Simulation summary

1. Al–N bond cleavage in Al(OH)2(H2O)-NHAl(OH)2(H2O) (a cluster model of AlN) by H3PO4 in aqueous solution, 3 additional explicit water molecules, 1 M etchant, pathway in which the metal first binds the incoming group: ωB97M-V/C-PCM//B3LYP-D4 (remark: this method missed its lab check; includes the metal's uptake of water; the metal may hold too few waters; forms with a further bridge, which can be much lower, were left out) Gibbs energy of the reactant complex relative to the separated reactants (25 °C) -12.7 kJ/mol, Gibbs energy of the first transition state relative to the separated reactants (Al-O forms, 25 °C) -9.1 kJ/mol, Gibbs energy of the intermediate relative to the separated reactants (with the bond whole and a new group other than water on the metal, 25 °C) -64.9 kJ/mol, Gibbs energy of the second transition state relative to the separated reactants (Al-N breaks, 25 °C) -14.6 kJ/mol, Gibbs energy of the product complex relative to the separated reactants (25 °C) -93.3 kJ/mol